First-principles data

Ga2Zn3La in C2/m / r²SCAN / bare plasma frequency ωpl: 3.73 eV / RMS Fermi velocity: 6.76 ×10⁵ m/s / figure of merit ρ0λ: 25.0 ×10⁻¹⁶ Ω m² / minimum plasma frequency: 3.27 eV / plasma frequency along the direction where it is highest: 3.98 eV / product of resistivity and electron mean free path along the most favourable axis: 22.6 ×10⁻¹⁶ Ω m²
BiAu2CaSb in P21/m, Mössbauer hyperfine parameters of 121Sb / r2SCAN+rVV10 / Sb Mössbauer shift δ (w.r.t. InSb): 0.60 mm/s / Sb Mössbauer quadrupole coupling constant e²qQ: 2.58 mm/s / Sb-site Vzz: -5.88 ×10²¹ V/m² / asymmetry parameter of the electric field gradient at Sb: 0.74
NiCoZr2 in P-1 / r²SCAN / magnetization M: 0.00 Bohr magnetons per atom
ZnCaPF in P4/nmm / r²SCAN / average Bader volume per Ca atom: 12.5 Å3 / average Bader volume per Zn atom: 12.8 Å3 / average Bader volume per P atom: 27.0 Å3 / average Bader volume per F atom: 13.1 Å3
Ir3NiCa2Si4 in P-4m2 / r²SCAN / bare plasma frequency ωpl: 4.04 eV / RMS Fermi velocity: 4.04 ×10⁵ m/s / figure of merit ρ0λ: 13.4 ×10⁻¹⁶ Ω m² / minimum plasma frequency: 2.31 eV / plasma frequency along the direction where it is highest: 4.67 eV / product of resistivity and electron mean free path along the most favourable axis: 10.3 ×10⁻¹⁶ Ω m²
C13H13Br3O3 in P-1 / r2SCAN+SOC / VB spin splitting: 0.00 meV / spin-splitting coefficient αVB: 0.00 eV Å / SOC-induced conduction-band spin splitting: 0.00 meV / CB spin-splitting coefficient α: 0.00 eV Å
phenakite-type ZnLiPO4 / r²SCAN / closest P–O contact distance: 1.54 angstrom / closest Li–O contact distance: 1.91 angstrom / closest Zn–O contact distance: 1.93 angstrom
IrTaY in Imma / r²SCAN / N(EF) including spin-orbit coupling: 0.68 per eV per atom / E_coh (SOC): 6.63 eV/atom